First-principles data

compound, space group, case, method, remark, result
monoclinic ZrO2, P21/c, "Hf-on-Zr substitution neighboring a N-on-O substitution, charge 0, spin 1/2, on the O site with 3 Zr at a mean 2.09 Å, about C1 symmetry, nucleus: O with 1 Hf at 2.04 Å and 2 Zr at 2.08 to 2.16 Å, 2.82 Å from the atom with the most spin", r2SCAN on HSE06 geometries, this charge is never the stable one; in a test radical the isotropic part was over 25% off the all-electron value, isotropic hyperfine parameter a for ¹⁷O -10.6 MHz; anisotropic ¹⁷O hyperfine coupling constant b (A∥ = a + 2b) -5.77 MHz
baddeleyite-type HfO2, -, "Sc-on-Hf substitution neighboring a Ta-on-Hf substitution, charge +1, spin 1/2, about C1 symmetry, nucleus: O with 3 Hf at 2.04 to 2.15 Å, 2.76 Å from the atom with the most spin", PBEsol on HSE06 geometries, -, isotropic hyperfine parameter a for ¹⁷O -4.99 MHz; anisotropic ¹⁷O hyperfine coupling constant b (A∥ = a + 2b) -12.1 MHz; CQ(¹⁷O) -1.22 MHz; spin density integrated over the atom's Voronoi cell 0.077 electrons
ordered Hf0.5Zr0.5O2, Pc, "C-on-O substitution neighboring a Si-on-Hf substitution, polar orthorhombic phase, Hf and Zr in alternate (001) planes, charge -1, spin 1/2, on the O site with 2 Hf and 2 Zr at a mean 2.19 Å, about C1 symmetry, nucleus: O with 2 Zr at 2.03 to 2.12 Å and 1 Hf at 2.04 Å, 2.48 Å from the atom with the most spin", PBEsol on HSE06 geometries, this charge is never the stable one, isotropic hyperfine parameter a for ¹⁷O -35.9 MHz; anisotropic ¹⁷O hyperfine coupling constant b (A∥ = a + 2b) -10.6 MHz; CQ(¹⁷O) -1.13 MHz; spin density integrated over the atom's Voronoi cell 0.074 electrons
corundum (Al2O3), -, "Y-on-Al substitution neighboring a vacancy on the O sublattice, charge +1, spin 1/2, about C1 symmetry, nucleus: O with 4 Al at 1.91 to 1.98 Å, 4.24 Å from the atom with the most spin", DD-PBE0 on HSE06 geometries, -, isotropic hyperfine parameter a for ¹⁷O -24.4 MHz; anisotropic ¹⁷O hyperfine coupling constant b (A∥ = a + 2b) -4.25 MHz; CQ(¹⁷O) 2.90 MHz; spin density integrated over the atom's Voronoi cell 0.033 electrons
β-Ga2O3, -, "Ag-on-Ga substitution, charge 0, spin 1, on the Ga site with 6 O at a mean 2.00 Å, about Cs symmetry, nucleus: O with 3 Ga at 1.86 to 2.05 Å and 1 Ag at 2.18 Å, 2.18 Å from the atom with the most spin, mean of 2 alike", DD-PBE0 on HSE06 geometries, -, isotropic hyperfine parameter a for ¹⁷O -28.8 MHz; anisotropic ¹⁷O hyperfine coupling constant b (A∥ = a + 2b) -13.1 MHz; CQ(¹⁷O) -2.22 MHz; spin density integrated over the atom's Voronoi cell 0.147 electrons